First-principles data

Formula	Symmetry	System	Functional	Remark	Result	experiment
RbK2LaI6	R3	-	MACE-MPA-0 (machine-learned potential)	-	bulk modulus 9 GPa	-
BaVNiP2	I-4m2	-	PBEsol+SOC	-	net moment 0.19 μB per atom	-
MgPb2Sn2Se5	Imm2	-	TM	-	energy of formation -0.63 eV per atom	-
SbAsOS2	Cmc21	-	rVV10	-	computed band gap 0.98 eV	-
O	P42/mnm	3 GPa	HSE06+D3	-	lattice constant c 3.258 Å; density 1.865 g/cm³	O2 (solid) at ambient pressure: density = 1.366 g/cm³ (50 K)
Cd3In2GaP3Se3	Cm	under biaxial strain of +0.8% in the (010) plane	DFT-PBEsol	-	energy relative to the unstrained cell 1.142 meV/atom; mean in-plane stress, positive in tension 0.891 GPa	-
Pb3Hg2Se3Te2	Cm	-	PET-OMat-S (machine-learned potential)	without LO-TO splitting	top optical phonon 147 cm⁻¹	-
Pb6SnS7	R-3m	-	DFT (r2SCAN)	doubtful	hole mass (harmonic mean over directions) 0.136 m_e	-